| formula | symmetry | case | method | cell volume per atom [Å^3/atom] |
|---|---|---|---|---|
| Fe3Sn2 | R-3m | at 6 GPa | SevenNet-l3i5 (machine-learned potential) | 15.4 |